Q: What does GGA-PBEsol give for RuAl$_2$ in Cmcm?
A: The atomic volume is 13.7 A^3/atom.

Task: estimate the WC result for LaBiAl$_2$O$_6$ in Imm2 (remark: doubtful: it includes the strain energy of another functional's geometry).
Answer: formation energy per atom -2.76 eV atom⁻¹

Task: estimate the GGA-PBEsol result for Ti3Al5 in Fmm2.
Answer: formation energy per atom -0.22 eV atom⁻¹

Q: What does PET-OMat-S (machine-learned potential) give for ordered KLiSe$_{0.5}$Te$_{0.5}$ in P4mm (+2.4% uniaxial strain along [110]) (remark: without LO-TO splitting)?
A: The top zone-centre optical mode is 331 cm-1.

Q: What does r2SCAN meta-GGA give for CoSn in P2$_1$/m?
A: The wavenumber of the lowest-lying optical phonon at the Brillouin zone centre (negative if imaginary) is 115.4 cm-1.

Task: estimate the r2SCAN meta-GGA result for antiperovskite Cr$_3$PtN (remark: not the ground state; doubtful).
Answer: formation energy per atom -0.18 eV atom⁻¹

Task: estimate the PET-MAD-S 1.6+D3(BJ) (machine-learned potential) result for Xe in P6$_3$/mmc (at 3 GPa).
Answer: atomic volume 44.4 A^3/atom

Task: estimate the MACE-MPA-0 (machine-learned potential) result for Sr$_2$FeCuO$_6$ in R$\bar{3}$ (remark: doubtful).
Answer: elastic modulus C$_{44}$ 59.69 GPa, Poisson's ratio (Hill) 0.281, aggregate compressional wave velocity V$_P$ 6.077 km s⁻¹, transverse elastic wave velocity in the polycrystal 3.355 km s⁻¹ and Debye temperature from elastic wave velocities 486.3 K

Q: What does SCAN give for La2AlGa in C2?
A: The near-Fermi-level density of states (DOS, window half-width ≈ 0.4 eV) is 0.987 states/eV per atom.

Task: estimate the GGA-PBEsol result for Ti2V2C3 in I4/mmm.
Answer: electron-phonon resistivity at 300 K 34.7 uOhm cm

Q: What does GGA-PBEsol give for CrCu5 in Cmmm (remark: not the ground state)?
A: The aggregate compressional wave velocity V$_P$ is 5.148 km s⁻¹, the transverse elastic wave velocity in the polycrystal is 2.560 km s⁻¹ and the Debye temperature from elastic wave velocities is 375.6 K.

Q: What does HISS give for ordered AgIn$_{0.5}$Al$_{0.5}$SSe in P1?
A: The compression modulus is 59 GPa.